PET-OMAD-S+D3(BJ) (machine-learned potential) predicts that Al2SSe2 in Imm2 has a lowest Γ-point phonon frequency excluding acoustic modes (imaginary reported as negative) of 71.63 1/cm.
PET-MAD-S 1.6 (machine-learned potential) predicts that orthorhombic MgYPd in Pnma has a lowest Γ-point phonon frequency excluding acoustic modes (imaginary reported as negative) of 67.55 1/cm.
PET-MAD-S 1.6 (machine-learned potential) predicts that Ga5N2P2Sb in R3m has a lowest Γ-point phonon frequency excluding acoustic modes (imaginary reported as negative) of 50.73 1/cm.
PET-OMAD-S (machine-learned potential) gives Sc5Ag4Zn in P4/mmm a lowest Γ-point phonon frequency excluding acoustic modes (imaginary reported as negative) of 54.06 1/cm.
DFT-PBEsol predicts that MgHf5Ir6 in Immm has a lowest Γ-point phonon frequency excluding acoustic modes (imaginary reported as negative) of 46.71 1/cm.
PET-OMat-S (machine-learned potential) gives Cu2ZnCl4 in I-42m a lowest Γ-point phonon frequency excluding acoustic modes (imaginary reported as negative) of 43.75 1/cm.
PET-OMat-S (machine-learned potential) predicts that tetragonal Hf2Zr2TiN5 in I4mm has a lowest Γ-point phonon frequency excluding acoustic modes (imaginary reported as negative) of 94.84 1/cm.
DFT-PBEsol gives CoPt2Pd2 in I4/mmm a lowest Γ-point phonon frequency excluding acoustic modes (imaginary reported as negative) of 77.04 1/cm.